Simulation summary

SevenNet-l3i5 (machine-learned potential) gives a (100) slab of CaZnAl (Imm2) (6.8 Å thick) a surface energy γ of 0.7 J/m².
PBEsol predicts that a (11-20) slab of In5N4P (R3m) (7.2 Å thick) has a surface energy γ of 1.0 J/m².
PET-MAD-S 1.6 (machine-learned potential) predicts that a (100) slab of Pd2Au8Al (C2/m) (13.8 Å thick) has a surface energy γ of 1.2 J/m².
SOGGA gives a (110) slab of FeNi5 (P4/mmm) (6.9 Å thick) (remark: doubtful: it includes the strain energy of another functional's geometry) a surface energy γ of 2.8 J/m².
r2SCAN predicts that a (11-20) slab of MgCd2STe2 (P3m1) (4.4 Å thick) has a surface energy γ of 0.3 J/m².
rev-vdW-DF2 gives the (110) surface of Ba3Ga2 (C2/c) (18.4 Å film) (remark: doubtful: it includes the strain energy of another functional's geometry) a surface energy γ of 0.5 J/m².
r2SCAN predicts that a (100) slab of Cs2PbF2Cl2 (I4/mmm) (9.7 Å thick) has a surface energy γ of 0.2 J/m².
PET-OMat-S (machine-learned potential) gives a (010) slab of Pb5Se3Te2 (Immm) (9.4 Å thick) a surface energy γ of 0.2 J/m².
HSE06 gives a (110) slab of Co2NiAl3 (P4/mmm) (8.0 Å thick) (remark: doubtful: it includes the strain energy of another functional's geometry) a surface energy γ of 2.1 J/m².
SevenNet-l3i5 (machine-learned potential) predicts that the (110) surface of LaSc2Ni (P4/mmm) (4.6 Å film) has a surface energy γ of 0.6 J/m².
r2SCAN+SOC gives a (010) slab of Pt3Si (C2/m) (3.9 Å thick) (remark: doubtful: it includes the strain energy of another functional's geometry) a surface energy γ of 1.8 J/m².
r2SCAN+SOC predicts that a (110) slab of Zr2AuB2 (Cmmm) (6.1 Å thick) (remark: doubtful: it includes the strain energy of another functional's geometry) has a surface energy γ of 2.7 J/m².
HSE06 gives a (010) slab of Rh5Cu (C2/m) (7.5 Å thick) (remark: doubtful: it includes the strain energy of another functional's geometry) a surface energy γ of 2.4 J/m².
PET-OMAD-S (machine-learned potential) gives a (101) slab of tetragonal scheelite bismuth vanadate (I4_1/a) (9.3 Å thick) a surface energy γ of 0.4 J/m².
AM05 predicts that a (010) slab of NbWAl6 (C2/m) (7.7 Å thick) (remark: doubtful: it includes the strain energy of another functional's geometry) has a surface energy γ of 2.1 J/m².
vdW-DF2 predicts that the (100) surface of Fe8Pt (I4/mmm) (17.1 Å film) (remark: doubtful: it includes the strain energy of another functional's geometry) has a surface energy γ of 1.8 J/m².
SG4 gives the (100) surface of TiNi2Al5 (I4/mmm) (5.9 Å film) (remark: doubtful: it includes the strain energy of another functional's geometry) a surface energy γ of 2.0 J/m².
BEEF-vdW predicts that the (101) surface of RhPd4Zn5 (P4/mmm) (11.9 Å film) (remark: doubtful: it includes the strain energy of another functional's geometry) has a surface energy γ of 1.5 J/m².
optB88-vdW gives the (010) surface of Ti5WGe2Si2 (Cmmm) (4.4 Å film) (remark: doubtful: it includes the strain energy of another functional's geometry) a surface energy γ of 1.3 J/m².
PBEsol gives a (100) slab of Sr2Fe2OSe2F2 (I4/mmm) (8.0 Å thick) a surface energy γ of 0.7 J/m².
HISS predicts that the (010) surface of WIrRh (P21/m) (8.7 Å film) (remark: doubtful: it includes the strain energy of another functional's geometry) has a surface energy γ of 3.0 J/m².
r2SCAN predicts that the (110) surface of Pt2Au (I4/mmm) (5.9 Å film) has a surface energy γ of 1.7 J/m².
PBEsol predicts that a (110) slab of YHf4Co5 (P4/mmm) (8.9 Å thick) has a surface energy γ of 1.7 J/m².
PBEsol predicts that a (101) slab of Sr2YCu3O6 (P4/mmm) (7.1 Å thick) has a surface energy γ of 0.9 J/m².
r2SCAN+D3(BJ)-ATM gives a (010) slab of K2SrCd2O4 (C2/m) (7.4 Å thick) a surface energy γ of 0.8 J/m².
PBEsol predicts that a (100) slab of ScPd4Au (Cmmm) (4.0 Å thick) has a surface energy γ of 1.8 J/m².
PBEsol gives a (10-10) slab of Zr3IrGa5 (P-62m) (5.7 Å thick) a surface energy γ of 1.8 J/m².
HSE06 gives the (100) surface of ScZr2Zn5 (I4/mmm) (8.9 Å film) (remark: doubtful: it includes the strain energy of another functional's geometry) a surface energy γ of 1.6 J/m².
vdW-DF-cx gives a (11-20) slab of Au2SnSb (R3m) (10.3 Å thick) (remark: doubtful: it includes the strain energy of another functional's geometry) a surface energy γ of 0.7 J/m².
HISS predicts that the (11-20) surface of Cd3ZnS3Te (P3m1) (4.1 Å film) (remark: doubtful: it includes the strain energy of another functional's geometry) has a surface energy γ of 0.2 J/m².
PET-OMat-S (machine-learned potential) predicts that a (10-10) slab of Ti3Co2Au3 (P-62m) (5.9 Å thick) has a surface energy γ of 2.1 J/m².
HISS predicts that a (001) slab of HfSeTe (F-43m) (10.9 Å thick) (remark: doubtful: it includes the strain energy of another functional's geometry) has a surface energy γ of 0.4 J/m².